Simulation summary

cubic CuRu3 in #221, (111) facet, 4.3 Å thin film | r2SCAN | net magnetic moment μ: 0.4 μ_B/atom
CoNi3Pt2, film, in (100) orientation,, thickness t ≈ 13 Å (ordered-cell indices), Ru substitution at the outermost Pt sites | PBE | net magnetic moment μ: 0.9 μ_B/atom
Fe2VN3 in P3m1 | PBE | net magnetic moment μ: 0.1 μ_B/atom
monoclinic CoFeNi in #10, (001) facet, 6.1 Å thin film | PBE | net magnetic moment μ: 1.7 μ_B/atom
orthorhombic Al6CoIr5 in #65, (010) facet, 6.4 Å thin film | LDA | net magnetic moment μ: 0.0 μ_B/atom
L12 MnPt3 in #221, (111) facet, 6.7 Å thin film | PW91 | net magnetic moment μ: 1.2 μ_B/atom
MnFeGe2 in P21 | PBE | net magnetic moment μ: 0.8 μ_B/atom
tetragonal FeNbZn2 in #123 | PBEsol | net magnetic moment μ: 0.6 μ_B/atom
tetragonal FeGeRuZn in #139 | PBE | net magnetic moment μ: 0.4 μ_B/atom
ScSi4V, film, in (110) orientation,, thickness t ≈ 8 Å (ordered-cell indices), Y substitution at the outermost Sc sites | r2SCAN (remark: doubtful: the cells may differ in a second way, such as a distortion that only some of them made, so their differences needn't come from the stated change) | net magnetic moment μ: 0.2 μ_B/atom
trigonal NiPt2 in #164, (0001) facet, 19.4 Å thin film | WC | net magnetic moment μ: 0.5 μ_B/atom
monoclinic Cr3Fe2 in #12, (100) facet, 11.4 Å thin film | LDA (remark: doubtful) | net magnetic moment μ: 0.4 μ_B/atom